Simulation summary

- interstitial N atom in the vicinity of the a-HfO$_2$/a-InGaZn$_4$O$_7$ interface, 0.6 Å into the amorphous HfO2 from interface 2, bonded to 3 O at charge +5, bonded to 1 Hf + 1 In + 1 O + 1 Zn at charge -1: HSE06 hybrid DFT (remark: one site in one model; includes a wider rearrangement of the stack; not converged with the cell's size; its depth differs with its charge; this method missed its lab check; includes rebonding) Franck–Condon (vertical) transition level from charge +5 to +4, above E$_v$ of a-InGaZn$_4$O$_7$ 2.57 eV, Franck-Condon relaxation energy in charge state +4 after the vertical transition from +5 1.35 eV, mass-weighted distortion ΔQ (+5/+4) 4.5 amu^½ Å